{"formula": "CaLaY2Te4", "sg": "Cmmm", "xc": "r²SCAN", "density of electronic states g(E) within roughly 0.4 eV on either side of the Fermi level [states/eV per atom]": 0.551, "total-energy difference E − E(ordered P2/m) [meV atom⁻¹]": 20.68}
{"formula": "SrScS2", "sg": "Imma", "case": "ordered C2/m structure", "xc": "MS2", "density of electronic states g(E) within roughly 0.4 eV on either side of the Fermi level [states/eV per atom]": 0.416}
{"formula": "RhCoAl2", "sg": "Pm-3m", "xc": "r²SCAN", "density of electronic states g(E) within roughly 0.4 eV on either side of the Fermi level [states/eV per atom]": 0.265, "spin polarisation near the Fermi level [%]": 39.63, "largest on-site spin moment [Bohr magnetons]": 0.740}
{"formula": "Nb5Ge3", "sg": "I4/mcm", "case": "at 15 GPa", "xc": "HSE", "density of electronic states g(E) within roughly 0.4 eV on either side of the Fermi level [states/eV per atom]": 0.323}